Calculated properties

Formula  Space group  System  Functional  Remark  Result
Ti2GaC MAX phase  -  (11-20)-oriented surface, thickness t = 7.6 Å  DFT (PBEsol)  -  density of states N(E) averaged over approximately EF ± 0.2 eV 0.811 states/eV per atom
Ti3VCN3  R3m, No. 160  (11-20)-oriented surface, thickness t = 5.9 Å  DFT (r2SCAN)  -  density of states N(E) averaged over approximately EF ± 0.2 eV 0.556 states/eV per atom
URuB4  Cmmm  (010) surface, 9.3 Å film  DFT (PBEsol)  -  density of states N(E) averaged over approximately EF ± 0.2 eV 1.022 states/eV per atom
BaAu2InSn  I-4m2, No. 119  (1 0 0)-oriented surface, thickness t = 9.3 Å  TM  doubtful  density of states N(E) averaged over approximately EF ± 0.2 eV 0.496 states/eV per atom
WIr3Co2  -  (110)-oriented slab, thickness t ≈ 8 Å (ordered-cell indices)  BEEF-vdW  -  density of states N(E) averaged over approximately EF ± 0.2 eV 1.353 states/eV per atom; spin polarization ratio near the Fermi energy -26.85 %; maximum spin magnetic moment on a single atom 1.782 μB
SrAgCu  P-6m2  -  DFT (PBEsol)  -  density of states N(E) averaged over approximately EF ± 0.2 eV 0.367 states/eV per atom; mean carrier speed at the Fermi energy 7.415 10⁵ m/s; Hill shear modulus 20.77 GPa; polycrystalline Young's modulus (Hill) 54.51 GPa; elastic stiffness constant C11 90.49 GPa; elastic stiffness constant C12 51.47 GPa
Ru2NiCu5  P3m1, No. 156  (11-20)-oriented surface, thickness t = 6.4 Å  hybrid DFT (HSE06)  -  density of states N(E) averaged over approximately EF ± 0.2 eV 0.434 states/eV per atom
ScHf2N3  P-3m1, No. 164  -  SOGGA  -  density of states N(E) averaged over approximately EF ± 0.2 eV 0.250 states/eV per atom
AgGa4Al3  C2/m, No. 12  (0 1 0)-oriented surface, thickness t = 4.3 Å  optB88-vdW  doubtful  density of states N(E) averaged over approximately EF ± 0.2 eV 0.426 states/eV per atom
YCu3Ga2  P63/mmc  (10-10) surface, 7.1 Å film  HISS  -  density of states N(E) averaged over approximately EF ± 0.2 eV 0.289 states/eV per atom
ScNbGe  I4/mmm  (001) surface, 7.4 Å film  r2SCAN+SOC  -  density of states N(E) averaged over approximately EF ± 0.2 eV 0.527 states/eV per atom
PdNi  -  (11-20)-oriented slab, ~8 Å thick, outermost Pd replaced by Fe  DFT (r2SCAN)  -  density of states N(E) averaged over approximately EF ± 0.2 eV 0.773 states/eV per atom; spin polarization ratio near the Fermi energy -55.74 %; maximum spin magnetic moment on a single atom 3.456 μB